Calculated properties

| compound | system | functional | remark | result |
|---|---|---|---|---|
| fragmentation [CuBr]⁺ → [Cu]⁺ + Br (gas phase) | - | ωB97M-V//ωB97X-D3(BJ) | not checked against measurements; includes a large, rough spin-orbit shift | energy of dissociation at 0 K 1.49 eV |
| amorphous In-Ga-Zn-O (In:Ga:Zn = 1:3:2) | mean spectrum of 32 random O atoms, defect-free model, absolute energies fixed by the experimental peak of ZnO, 1 eV broadening applied | r2SCAN with half a core hole | not checked against measurements; a learned potential made the glass | O K-edge XAS cross section at the maximum of the sole peak 0.98 Mb |
| bare RuAl (110) substrate | surface Ru atom (bonded to 6 Al and 4 Ru, and to Cl of the adsorbate; level with the adsorbate-free surface's top heavy atom; one of 3 alike) beside reacted WOCl4 (split into Cl3OW (on Al and Ru) and Cl (on Al and Ru)), 1.00 nm⁻² coverage | RPBE ΔSCF on r2SCAN+rVV10 geometries | its lab check passed, but had no case like this; its calibration, in a metal, may not carry over; other products may be lower | Ru 3d5/2 core-level binding energy (CLBE, Fermi-level reference, aligned to one measured peak) 278.65 eV |
| Ta(NMe2)5 adsorbed on 4H-SiC(0001), with one OH on each top Si atom | coverage 1.02 per nm², intact | ωB97M-V//r2SCAN+rVV10 | not checked against measurements; an idealized termination | adsorbate binding energy Eb (more negative = stronger binding) -0.92 eV |